First-principles data

Calculations on the homogeneous gas reaction MoCl$_5$ + GeH$_3$ → MoCl$_4$ + GeH$_3$Cl (abstraction route) with ωB97X-D3(BJ) yield a reaction entropy at 298 K and 1 bar of -1.9 J/(mol K) and a zero-point contribution to the reaction enthalpy of 7.0 kJ/mol.

With PBE0-D3(BJ), we obtain for the gas-phase reaction [GaH2Me]2 → 2 GaH2Me (remark: not checked against measurements) a reaction entropy at 298 K and 1 bar of 174 J/(mol K).

Calculations on Zr(N(CH$_3$)$_2$)4 + N$_2$H$_4$ → Zr(N(CH$_3$)$_2$)3(NH$_2$NH) + HN(CH$_3$)$_2$ (gas phase) with ωB97X-D3(BJ) yield a reaction entropy at 298 K and 1 bar of 5.7 J/(mol K) and a zero-point contribution to the reaction enthalpy of 2.7 kJ/mol.

Calculations on the gas-phase reaction Al(CH3)3 + SiH3OH → Al(OSiH3)(CH3)2 + CH4 (second reactant: a molecular model of a lone silanol, in its smallest model; surface modeled: silica) with ωB97X-D3(BJ) yield a reaction entropy at 298 K and 1 bar of -14.4 J/(mol K).